DFT results

- Co (space group Fm-3m, cubic), freestanding 2.2 nm (111) film, 11 atomic layers: DFT (PBEsol) (remark: this method missed its lab check on elements' work functions) work function 5.18 eV